compound	system	method	remark	mean initial-state O 1s binding-energy shift (of the 22 bonded to 3 Ga, relative to the mean of all) [eV]	mean initial-state O 1s binding-energy shift (of the 21 bonded to 2 In and 1 Ga, relative to the mean of all) [eV]	mean initial-state O 1s binding-energy shift (of the 12 bonded to 2 In and 2 Ga, relative to the mean of all) [eV]	mean initial-state O 1s binding-energy shift (of the 7 bonded to 3 In and 1 Ga, relative to the mean of all) [eV]	mean initial-state O 1s binding-energy shift (of the 33 bonded to 1 In and 2 Ga, relative to the mean of all) [eV]	mean initial-state O 1s binding-energy shift (of the 10 bonded to 1 In and 3 Ga, relative to the mean of all) [eV]
amorphous In-Ga mixed oxide with a molar In-to-Ga ratio of 1:2	108 O atoms, defect-free, quenched sample 3	DFT (r2SCAN)	not checked against measurements; a learned potential made the glass	0.23	-0.33	0.10	-0.06	-0.05	0.33